DFT results

formula	symmetry	system	method	remark	result
LiMgGa$_{2}$Ge$_{2}$	P3m1	sheared by +4.5% between the [0001] and [1-100] axes	DFT (LDA)	-	average DOS within approximately ±0.2 eV of the Fermi level 0.295 states/eV per atom
PdAu3	I4/mmm	+1.5% uniaxial strain along [001]	DFT-PBEsol	-	computed VBM–CBM gap 0.00 eV
TaNbSeSTe$_{2}$	P3m1	-	rev-vdW-DF2	-	computed VBM–CBM gap 0.00 eV
Nb$_{6}$AlSb	Pm-3	+1.5% uniaxial deformation along [111], cell otherwise fixed	SCAN	-	computed VBM–CBM gap 0.00 eV
tantalum pentoxide (Ta$_{2}$O$_{5}$)	Pmmn	-	DFT-PBEsol	-	hole conductivity effective mass (directional harmonic mean) 2.167 m_0
Li$_{4}$SiCO$_{6}$	C2	-	WC	doubtful: it relaxed to a cell whose proportions differ from the given one's by over 8%	volume per atom 9.9 Å3/atom
ZrW$_{2}$Mo	P2/m	P = 10 GPa	DFT-PBE	-	unit cell dimension a 2.797 Å; unit cell dimension b 4.534 Å; unit-cell edge length c 5.278 Å; calculated density 14.01 g/cm³; average distance from each atom to its closest neighbor 2.732 Å
Ge$_{2}$STe	Pm	-	DFT-PBEsol	-	smallest first-neighbour distance of sulfur 2.430 Å; first-shell S bond distance (max.) 2.541 Å
Mg$_{6}$ZnO$_{7}$	R-3m	uniaxially strained by +2% along [11-20]	rigid-ion Morse (force field)	-	volume per atom 9.6 Å3/atom
SnGe$_{7}$	Amm2	-	GFN1-xTB (tight binding)	-	volume per atom 26.4 Å3/atom
SrCaZrTiO$_{6}$	P-42c	uniaxially strained by -1% along [001]	r2SCAN+D3(BJ)-ATM	-	energy difference ΔE with respect to the unstrained lattice 1.257 meV atom⁻¹; uniaxial stress (+ tensile, − compressive) -3.270 GPa
NaLiV$_{2}$O$_{4}$	P-3m1	same cell size and shape as NaLiNb$_{2}$O$_{4}$	PET-MAD-S 1.6 (machine-learned potential)	-	bulk modulus K 78 GPa
ilmenite-type MnGeO3	R-3	-	SCAN	-	computed VBM–CBM gap 1.64 eV
ZnSnO3	C2/m	-	DFT-PBE	doubtful	hole conductivity effective mass (directional harmonic mean) 3.106 m_0
In$_{5}$GaSbAs$_{5}$	Cm	-	MACE-MPA-0 (machine-learned potential)	-	heat of formation -0.23 eV atom⁻¹
RuFe$_{2}$Ni	P4/mmm	same cell size and shape as RuFe$_{2}$Pt	DFT-PBE	doubtful: it relaxed to a cell whose proportions differ from the given one's by over 8%	average DOS within approximately ±0.2 eV of the Fermi level 1.526 states/eV per atom; ⟨v$_{F}$⟩ 1.854 10⁵ m/s; electron spin polarization in an energy window around E$_{F}$ -38.15 %; maximum atom-resolved spin moment 3.024 μ_B
Rh2NiAgAl12	I4/mmm	at 8 GPa	DFT-PBEsol	-	volume per atom 14.1 Å3/atom
MnFe$_{2}$	P-3m1	(0001) biaxial strain, ε = +1.5%	DFT (LDA)	-	computed VBM–CBM gap 0.00 eV
Co2GaAl	P4/mmm	-	DFT-PBE	-	unit cell dimension a 2.869 Å; unit-cell edge length c 5.718 Å; calculated density 7.569 g/cm³; average distance from each atom to its closest neighbor 2.481 Å; smallest first-neighbour distance of cobalt 2.479 Å; first-shell Co bond distance (max.) 2.484 Å
SnSiO$_{4}$	P2$_{1}$	uniaxially strained by -1.5% along [001]	DFT-PBE	-	computed VBM–CBM gap 2.97 eV
CaBaHfZrO$_{6}$	Pm	uniaxially strained by +2% along [100]	HSE06@PBE	-	computed VBM–CBM gap 5.43 eV
PtNiSi4	R-3m	-	DFT-PBEsol	-	heat of formation -0.45 eV atom⁻¹
MnFePt$_{2}$Ni$_{4}$	Pmm2	-	DFT-PBE	-	unit cell dimension a 3.678 Å; unit cell dimension b 3.725 Å; unit-cell edge length c 7.363 Å; calculated density 12.11 g/cm³; average distance from each atom to its closest neighbor 2.540 Å
AlTaSe$_{4}$	I4$_{1}$md	-	SevenNet-0 (machine-learned potential)	-	volume per atom 23.9 Å3/atom
Pt$_{2}$BeSi	Fm-3m	-	DFT-PBE	-	average DOS within approximately ±0.2 eV of the Fermi level 0.447 states/eV per atom; ⟨v$_{F}$⟩ 7.282 10⁵ m/s
Mg$_{2}$SnSiN$_{4}$	I-4	(001) biaxial strain, ε = -3%	TPSS	-	hole conductivity effective mass (directional harmonic mean) 1.367 m_0
baddeleyite-type hafnium oxide	-	+2.4% (001) biaxial strain, out-of-plane dimension fixed	DFT-PBEsol	doubtful	hole conductivity effective mass (directional harmonic mean) 2.318 m_0
MnPdPt$_{2}$	P4mm	-	DFT-PBE	-	calculated density 15.06 g/cm³; average distance from each atom to its closest neighbor 2.718 Å; unit cell dimension a 2.844 Å; unit-cell edge length c 15.04 Å; first-shell ⟨d⟩ at the Pt site 2.832 Å
Na$_{3}$LiI$_{4}$	P-43m	-	DFT-PBEsol	-	G$_{VRH}$ 1.84 GPa; isotropic Young's modulus in the Voigt–Reuss–Hill (VRH) scheme 5.27 GPa; C$_{11}$ 13.77 GPa; C$_{12}$ 11.73 GPa; C$_{44}$ 2.74 GPa
Sc$_{2}$GeSiO$_{7}$	Cm	-	r2SCAN+rVV10	-	computed VBM–CBM gap 5.07 eV
CdHgS$_{2}$	R-3m	-	AM05	-	volume per atom 20.2 Å3/atom
W$_{3}$MoSe$_{6}$Te$_{2}$	Pmm2	uniaxially strained by -2% along [001]	GW (G0W0 from PBE)	-	computed VBM–CBM gap 1.14 eV